1. SrMgPt (space group P-62m): r2SCAN electronic density of states at the Fermi level N(E_F) 0.32 per eV per atom
2. IrPt₂Ge₄ (space group C2/m): r2SCAN B_0 149 GPa
3. URuSb₂ (space group P4/nmm): r2SCAN uranium 6d occupation number per atom 2.8, uranium 5f occupation number per atom 3.0, DOS-weighted average of E − E_F over occupied U 5f states -0.90 eV, ruthenium 4d occupation number per atom 7.4, DOS-weighted average of E − E_F over occupied Ru 4d states -2.51 eV, antimony 5s occupation number per atom 1.5
4. BaBeUS₄ (space group P2₁/m): r2SCAN formation energy from the elements -1.84 eV per atom
5. Y₄(Te₄O₁₀)(SO₄)₄ (space group P-1): r2SCAN shifted to the HSE06 gap refractive index at 589 nm in a direction 29° from the b axis 1.74, refractive index at 589 nm in a direction 19° from the a axis 1.80, n at 589 nm along the indicatrix axis 13° from the crystallographic c axis 1.84
6. Cs3KMo2S8 (space group P-3m1): r2SCAN + SOC spin-splitting energy ΔE (VB) 0.00 meV, linear-in-k valence-band spin-splitting parameter 0.00 eV Å, conduction-band spin splitting 0.00 meV, SOC-induced spin-splitting parameter α (conduction band) 0.00 eV Å
7. Zr₂Ti (space group Cmcm): r2SCAN real dielectric function ε_1(633 nm) -1.5, ε_2 at 633 nm 29
8. PbSbO(PO₄) (space group P-1): r2SCAN electron effective mass along a direction 22° from [110] 0.53 m_0, electron effective mass along a direction 18° from [1−10] 0.60 m_0, effective electron mass at 14° to the ab-plane normal 1.9 m_0
9. IrPd₃Ga₄ (space group R3): r2SCAN bulk resistivity times mean free path along the axis where the product is largest 17.8 ×10⁻¹⁶ Ω m²
10. CoIrO4 (space group Cmmm): r2SCAN+U mean Bader charge on cobalt atoms 1.57 e, mean Bader charge on iridium atoms 2.18 e, mean Bader charge on oxygen atoms -0.94 e
11. Sc₂Pt₃Cu₄ (space group C2/m): r2SCAN volume-specific absorption cross-section σ_abs/V of a small sphere in H₂O (400–700 nm) 12 μm²/μm³, volume-specific absorption cross-section σ_abs/V of a small sphere in H₂O (700–1350 nm) 6.5 μm²/μm³
12. Fe₅Co₆Al (space group Immm): r2SCAN average Bader volume per Fe atom 10.9 Å3, average Bader volume per Co atom 12.8 Å3, average Bader volume per Al atom 5.9 Å3
13. CaFe₆As₄ (space group P-6m2): r2SCAN d(log moment)/d(log volume) 0.95, K 80.9 GPa
14. Co₄NiRhIr₂ (space group P4/mmm): r2SCAN bulk resistivity times mean free path along the axis where the product is largest 9.39 ×10⁻¹⁶ Ω m², transport spin polarization 25 %
15. C26H8F2N4S4 (space group P-1): r2SCAN+rVV10 average Bader volume per C atom 9.6 Å3, average Bader volume per H atom 6.2 Å3, average Bader volume per N atom 22.3 Å3, average Bader volume per S atom 23.7 Å3, average Bader volume per F atom 13.9 Å3
16. KYCu₂O₄ (space group P4/mmm): r2SCAN shifted to the HSE06 gap zero-frequency electronic refractive index 2.34, high-frequency dielectric constant 5.49, refractive index at a wavelength of 589 nm 2.58, birefringence Δn at long wavelengths 0.685, birefringence Δn at 589 nm 0.961, direct optical absorption onset E_onset at 1 μm⁻¹ 3.29 eV